First-principles data

1. GeS$_{2}$ glass, one Kr atom, at the bottleneck of one simulation cell, centered 2.36 Å from the nearest atom of the unperturbed glass, shortest guest–host contact Kr···S 3.19 Å: PBE0-D3(BJ) on r2SCAN+rVV10 geometries (remark: not checked against measurements; a learned potential made the glass; what the saddle joins is unconfirmed; the barrier is only a lower bound for its path) activation energy for permeation, from the gas phase to the top of the easiest path through the glass 0.81 eV, diffusion barrier (highest point on the lowest-barrier path through the glass, relative to the lowest-energy site) 1.04 eV
2. As$_{2}$Se$_{3}$ glass, one HF molecule, at the bottleneck of one simulation cell, centered 2.24 Å from the nearest atom of the unperturbed glass, shortest guest–host contact H···Se 2.04 Å: PBE0-D3(BJ) on r2SCAN+rVV10 geometries (remark: not checked against measurements; a learned potential made the glass; a lower path may be missing) activation energy for permeation, from the gas phase to the top of the easiest path through the glass 0.34 eV, diffusion barrier (highest point on the lowest-barrier path through the glass, relative to the lowest-energy site) 0.81 eV
3. SnO$_{2}$ glass, one H2 molecule, at one cell's bottleneck, in a ring of 4 Sn and 4 O atoms, centred 1.57 Å from the nearest atom of the undisturbed glass, closest contact H to O 1.82 Å: r2SCAN on r2SCAN+rVV10 geometries (remark: not checked against measurements; a learned potential made the glass; bonds of the glass change; for the intact gas, which may also react with the glass) activation energy for permeation, from the gas phase to the top of the easiest path through the glass 2.09 eV, diffusion barrier (highest point on the lowest-barrier path through the glass, relative to the lowest-energy site) 1.76 eV
4. Ta$_{2}$O$_{5}$ glass, one Ne atom, at one cell's bottleneck, in a ring of 5 Ta and 5 O atoms, centred 1.72 Å from the nearest atom of the undisturbed glass, closest contact Ne to O 2.23 Å: r2SCAN+rVV10 (remark: not checked against measurements; a learned potential made the glass; the top is approximate, as no saddle converged) activation energy for permeation, from the gas phase to the top of the easiest path through the glass 1.33 eV, diffusion barrier (highest point on the lowest-barrier path through the glass, relative to the lowest-energy site) 1.46 eV, permeation-barrier zero-point correction ΔE$_{ZPE}$ 0.04 eV
5. TiSi$_{2}$O$_{6}$ glass, one NO molecule, at one cell's bottleneck, in a ring of 2 Ti, 4 Si and 6 O atoms, centred 1.88 Å from the nearest atom of the undisturbed glass, closest contact N to O 2.46 Å: PBE0-D3(BJ) on r2SCAN+rVV10 geometries (remark: not checked against measurements; a learned potential made the glass; the search can miss sites where the gas takes an electron or reacts) activation energy for permeation, from the gas phase to the top of the easiest path through the glass 0.88 eV
6. MgSiO$_{3}$ glass, one Ne atom, at one cell's bottleneck, in a ring of 3 Mg, 3 Si and 6 O atoms, centred 1.6 Å from the nearest atom of the undisturbed glass, closest contact Ne to Mg 2.13 Å: PBE0-D3(BJ) on r2SCAN+rVV10 geometries (remark: not checked against measurements; a learned potential made the glass) activation energy for permeation, from the gas phase to the top of the easiest path through the glass 2.04 eV, diffusion barrier (highest point on the lowest-barrier path through the glass, relative to the lowest-energy site) 2.04 eV
7. GeSe$_{2}$ glass, one Ne atom, at the bottleneck of one simulation cell, centered 2.06 Å from the nearest atom of the unperturbed glass, shortest guest–host contact Ne···Se 2.75 Å: rev-vdW-DF2 on r2SCAN+rVV10 geometries (remark: not checked against measurements; a learned potential made the glass; the top is approximate, as no saddle converged) activation energy for permeation, from the gas phase to the top of the easiest path through the glass 0.47 eV, diffusion barrier (highest point on the lowest-barrier path through the glass, relative to the lowest-energy site) 0.54 eV
8. Na$_{2}$Si$_{2}$O$_{5}$ glass, one triplet O2 molecule, at one cell's bottleneck, in a ring of 2 Na, 5 Si and 7 O atoms, centred 2.02 Å from the nearest atom of the undisturbed glass, closest contact O to O 2.37 Å: rev-vdW-DF2 on r2SCAN+rVV10 geometries (remark: not checked against measurements; a learned potential made the glass; bonds of the glass change; the search can miss sites where the gas takes an electron or reacts; a lower path may be missing) activation energy for permeation, from the gas phase to the top of the easiest path through the glass 1.75 eV, diffusion barrier (highest point on the lowest-barrier path through the glass, relative to the lowest-energy site) 1.88 eV
9. silicon-rich a-SiN:H ([H] = 13 at.%, cell composition Si$_{52}$N$_{56}$H$_{16}$), one He atom: r2SCAN on r2SCAN+rVV10 geometries (remark: not checked against measurements; the glass is a bond-switching model) median of E$_{TS}$ − E$_{gas}$ for permeation over 5 cells (TS: highest point of the easiest path through the glass, gas: free-gas reference state) 1.33 eV, activation energy for diffusion, from the most stable site to the top of the easiest path through the glass (median of 5 cells) 1.23 eV
10. LaAlO$_{3}$ glass, one N2 molecule: r2SCAN+rVV10 (remark: not checked against measurements; a learned potential made the glass; in some cells a lower path may be missing, or the gas only turns or shifts at the saddle, or one of the path's saddles is unconfirmed, so the barrier may be too low, or what the saddle joins is unconfirmed, or the barrier is only a lower bound for its path, or the top is approximate, as no saddle converged) median of E$_{TS}$ − E$_{gas}$ for permeation over 5 cells (TS: highest point of the easiest path through the glass, gas: free-gas reference state) 2.87 eV, zero-point-corrected permeation barrier (maximum along the most favorable pathway through the glass, referenced to the isolated gas-phase species, median of 5 simulation cells) 2.92 eV
11. a-SiOₓ (x = 1.5, Si$_{44}$O$_{66}$ model), one HF molecule, at one cell's bottleneck, in a ring of 14 Si and 12 O atoms, centred 3.04 Å from the nearest atom of the undisturbed glass, closest contact H to O 2.68 Å: PBE0-D3(BJ) on r2SCAN+rVV10 geometries (remark: not checked against measurements; the glass is a bond-switching model; a lower path may be missing) activation energy for permeation, from the gas phase to the top of the easiest path through the glass -0.22 eV, diffusion barrier (highest point on the lowest-barrier path through the glass, relative to the lowest-energy site) 0.24 eV
12. GeO$_{2}$ glass, one N2 molecule, at one cell's bottleneck, in a ring of 8 Ge and 8 O atoms, centred 2.1 Å from the nearest atom of the undisturbed glass, closest contact N to O 2.56 Å: PBE0-D3(BJ) on r2SCAN+rVV10 geometries (remark: not checked against measurements; a learned potential made the glass; the top is approximate, as no saddle converged) activation energy for permeation, from the gas phase to the top of the easiest path through the glass 0.77 eV, diffusion barrier (highest point on the lowest-barrier path through the glass, relative to the lowest-energy site) 1.05 eV
13. Hf$_{2}$Si$_{2}$O$_{5}$N$_{2}$ glass, one Ar atom, at one cell's bottleneck, in a ring of 2 Hf, 4 Si, 2 N and 4 O atoms, centred 1.83 Å from the nearest atom of the undisturbed glass, closest contact Ar to O 2.43 Å: rev-vdW-DF2 on r2SCAN+rVV10 geometries (remark: not checked against measurements; a learned potential made the glass) activation energy for permeation, from the gas phase to the top of the easiest path through the glass 3.15 eV, diffusion barrier (highest point on the lowest-barrier path through the glass, relative to the lowest-energy site) 2.97 eV